Simulation summary

When a film of Ti$_5$Al$_2$C$_3$(0001) on AlN(0001)A is calculated with r2SCAN+rVV10 with HSE06 band edges (remark: this method failed a lab check: a barrier's change between two metals on one substrate), the n-SBH is 2.91 eV and the p-SBH is 2.74 eV.